DFT results

When scandium(III) telluride (Sc₂Te₃) (space group #163) is calculated with r2SCAN+rVV10, the energy of formation is -1.44 eV per atom.
We ran r²SCAN on Lu2WO6 (space group P321) and found that its density is 8.95 g/cm³, its energy above competing phases is 26 meV/atom and its cohesive energy is 6.96 eV/atom.